Calculated properties

## triclinic Re2 S1 Se3 [P-1, no. 2]
r2SCAN+D3(BJ) results
mean atomic volume: 20 Å^3/atom

## monoclinic C5 Ta3 V2 [C2/m, no. 12], B incorporated on the C sublattice (B_C) (next to 3 Ta and 3 V), on 1 of 15 sublattice sites
HSE06 results
electronic density of states near the Fermi level (within about 0.4 eV): 0.240 states/eV per atom

## orthorhombic Al4 Ca1 Ni2 Sc1 [Amm2, no. 38]
HLE17 results
electronic density of states near the Fermi level (within about 0.4 eV): 0.530 states/eV per atom

## monoclinic Ag1 Hg2 In1 S4 [Cm, no. 8], Al incorporated on the Hg sublattice (AlHg) (site 1 of 2), on 1 of 8 sublattice sites
PBEsol results
substitution energy E_sub: -1.4 eV